First-principles data

We ran DFT-r2SCAN on tetragonal Ag5LaF8 in I-4m2, tetragonal (remark: signs depend on the cell's orientation) and found that its ionic Pockels tensor component r13^ion is -0.02 pm/V and its ionic Pockels tensor component r51^ion is -0.21 pm/V. We ran DFT-r2SCAN on orthorhombic lithium metagermanate (Li2GeO3) in Cmc21, orthorhombic (remark: signs depend on the cell's orientation) and found that its ionic Pockels tensor component r33^ion is 1.60 pm/V, its ionic Pockels tensor component r42^ion is -0.49 pm/V, its ionic Pockels tensor component r13^ion is 0.00 pm/V, its ionic Pockels tensor component r23^ion is -0.05 pm/V and its ionic Pockels tensor component r51^ion is -0.26 pm/V. We ran DFT-r2SCAN on tetragonal Zn2GeSe4 in I-42m, tetragonal (remark: signs depend on the cell's orientation) and found that its ionic Pockels tensor component r41^ion is 0.45 pm/V and its ionic Pockels tensor component r63^ion is -0.10 pm/V. When tetragonal gallium(III) sulfide (Ga2S3) in I41md, tetragonal is calculated with r2SCAN and r2SCAN+rVV10 (remark: signs depend on the cell's orientation), the ionic Pockels tensor component r33^ion is -0.35 pm/V, the ionic Pockels tensor component r51^ion is -0.64 pm/V and the ionic Pockels tensor component r13^ion is -0.15 pm/V. We ran DFT-r2SCAN on SrAl2Sb2O7 in R32 (remark: signs depend on the cell's orientation) and found that its ionic Pockels tensor component r11^ion is 0.00 pm/V and its ionic Pockels tensor component r41^ion is 0.44 pm/V. When rhombohedral InYTeS in R3m, rhombohedral is calculated with r2SCAN and r2SCAN+rVV10 (remark: signs depend on the cell's orientation), the ionic Pockels tensor component r22^ion is -4.99 pm/V, the ionic Pockels tensor component r33^ion is 5.58 pm/V, the ionic Pockels tensor component r13^ion is -0.20 pm/V and the ionic Pockels tensor component r51^ion is -0.57 pm/V. We ran DFT-r2SCAN on monoclinic Al2Mg2BaN4 in Cm, monoclinic (remark: signs depend on the cell's orientation) and found that its ionic Pockels tensor component r62^ion is -1.23 pm/V, its ionic Pockels tensor component r21^ion is -0.70 pm/V, its ionic Pockels tensor component r33^ion is 0.86 pm/V, its ionic Pockels tensor component r31^ion is 0.46 pm/V, its ionic Pockels tensor component r53^ion is 0.30 pm/V and its ionic Pockels tensor component r11^ion is 0.01 pm/V. When Ho3CuSiS7 in P63 is calculated with DFT-r2SCAN (remark: signs depend on the cell's orientation), the ionic Pockels tensor component r33^ion is -0.77 pm/V, the ionic Pockels tensor component r13^ion is 0.92 pm/V, the ionic Pockels tensor component r51^ion is 0.10 pm/V and the ionic Pockels tensor component r41^ion is -0.02 pm/V. We ran DFT-r2SCAN on hexagonal BaAl2O4 in P63 (remark: signs depend on the cell's orientation) and found that its ionic Pockels tensor component r41^ion is -0.75 pm/V, its ionic Pockels tensor component r51^ion is 0.36 pm/V, its ionic Pockels tensor component r13^ion is 0.04 pm/V and its ionic Pockels tensor component r33^ion is -0.01 pm/V. When MgZnS2 in Cm is calculated with DFT-r2SCAN (remark: signs depend on the cell's orientation), the ionic Pockels tensor component r11^ion is -0.02 pm/V, the ionic Pockels tensor component r23^ion is 0.14 pm/V, the ionic Pockels tensor component r42^ion is -0.08 pm/V, the ionic Pockels tensor component r21^ion is 0.09 pm/V, the ionic Pockels tensor component r31^ion is -0.05 pm/V and the ionic Pockels tensor component r53^ion is -0.05 pm/V. We ran DFT-r2SCAN on potassium sodalite (Al3K4Si3O12Cl) (remark: signs depend on the cell's orientation) and found that its ionic Pockels tensor component r41^ion is 0.52 pm/V. When cubic Cd3MgTe4 in P-43m, cubic is calculated with r2SCAN and r2SCAN+rVV10 (remark: signs depend on the cell's orientation), the ionic Pockels tensor component r41^ion is -0.74 pm/V. When γ-calcium metaphosphate is calculated with DFT-r2SCAN (remark: signs depend on the cell's orientation), the ionic Pockels tensor component r23^ion is 0.28 pm/V, the ionic Pockels tensor component r53^ion is 0.17 pm/V, the ionic Pockels tensor component r11^ion is -0.24 pm/V, the ionic Pockels tensor component r42^ion is -0.16 pm/V, the ionic Pockels tensor component r21^ion is -0.12 pm/V and the ionic Pockels tensor component r51^ion is 0.16 pm/V. When chalcopyrite lithium indium selenide is calculated with r2SCAN and r2SCAN+rVV10 (remark: signs depend on the cell's orientation), the ionic Pockels tensor component r63^ion is -0.89 pm/V and the ionic Pockels tensor component r41^ion is -0.04 pm/V. We ran r2SCAN and r2SCAN+rVV10 on orthorhombic SnGeS2 in Pmn21, orthorhombic (remark: signs depend on the cell's orientation) and found that its ionic Pockels tensor component r51^ion is 0.56 pm/V, its ionic Pockels tensor component r33^ion is 3.69 pm/V, its ionic Pockels tensor component r13^ion is 2.01 pm/V, its ionic Pockels tensor component r23^ion is -0.15 pm/V and its ionic Pockels tensor component r42^ion is 0.22 pm/V. We ran DFT-r2SCAN on monoclinic Rb3VO8C in Cm, monoclinic (remark: signs depend on the cell's orientation) and found that its ionic Pockels tensor component r51^ion is -1.89 pm/V, its ionic Pockels tensor component r13^ion is -0.98 pm/V, its ionic Pockels tensor component r11^ion is -0.74 pm/V, its ionic Pockels tensor component r33^ion is -1.70 pm/V, its ionic Pockels tensor component r31^ion is -0.86 pm/V and its ionic Pockels tensor component r42^ion is -1.05 pm/V. When rhombohedral VGaMg2O6 in R3, rhombohedral is calculated with DFT-r2SCAN (remark: signs depend on the cell's orientation), the ionic Pockels tensor component r33^ion is 24.9 pm/V, the ionic Pockels tensor component r13^ion is 12.9 pm/V, the ionic Pockels tensor component r51^ion is 4.88 pm/V, the ionic Pockels tensor component r22^ion is 0.87 pm/V, the ionic Pockels tensor component r41^ion is -0.10 pm/V and the ionic Pockels tensor component r11^ion is -0.07 pm/V. When AgAlP2S6 in Fdd2 is calculated with DFT-r2SCAN (remark: signs depend on the cell's orientation), the ionic Pockels tensor component r13^ion is 5.09 pm/V, the ionic Pockels tensor component r33^ion is -1.76 pm/V, the ionic Pockels tensor component r51^ion is 2.16 pm/V, the ionic Pockels tensor component r23^ion is -0.85 pm/V and the ionic Pockels tensor component r42^ion is 0.76 pm/V. We ran DFT-r2SCAN on MgGa2S4 in I-4 (remark: signs depend on the cell's orientation) and found that its ionic Pockels tensor component r41^ion is 0.20 pm/V, its ionic Pockels tensor component r63^ion is -0.05 pm/V, its ionic Pockels tensor component r13^ion is 0.04 pm/V and its ionic Pockels tensor component r51^ion is -0.16 pm/V. When HfZrO4 in P21 is calculated with DFT-r2SCAN (remark: signs depend on the cell's orientation), the ionic Pockels tensor component r32^ion is -6.90 pm/V, the ionic Pockels tensor component r22^ion is 5.88 pm/V, the ionic Pockels tensor component r12^ion is -2.10 pm/V, the ionic Pockels tensor component r43^ion is -1.15 pm/V, the ionic Pockels tensor component r61^ion is -0.78 pm/V and the ionic Pockels tensor component r63^ion is -0.26 pm/V. We ran r2SCAN and r2SCAN+rVV10 on tetragonal AlZn2CuTe4 in I-42m, tetragonal (remark: signs depend on the cell's orientation) and found that its ionic Pockels tensor component r41^ion is -0.31 pm/V and its ionic Pockels tensor component r63^ion is -0.14 pm/V. When trigonal HgAsP in P3m1, trigonal is calculated with r2SCAN and r2SCAN+rVV10 (remark: signs depend on the cell's orientation), the ionic Pockels tensor component r33^ion is 0.24 pm/V, the ionic Pockels tensor component r13^ion is -0.10 pm/V, the ionic Pockels tensor component r22^ion is 0.07 pm/V and the ionic Pockels tensor component r51^ion is 0.25 pm/V. When tetragonal Sn2PdFeNb2 in I-42d, tetragonal is calculated with DFT-r2SCAN (remark: signs depend on the cell's orientation), the ionic Pockels tensor component r63^ion is 1.49 pm/V and the ionic Pockels tensor component r41^ion is 0.95 pm/V. When orthorhombic Bi2MgCaBa in Cmc21, orthorhombic is calculated with r2SCAN and r2SCAN+rVV10 (remark: signs depend on the cell's orientation), the ionic Pockels tensor component r33^ion is 2.27 pm/V, the ionic Pockels tensor component r51^ion is 0.02 pm/V, the ionic Pockels tensor component r42^ion is -0.09 pm/V, the ionic Pockels tensor component r13^ion is -0.31 pm/V and the ionic Pockels tensor component r23^ion is -0.06 pm/V.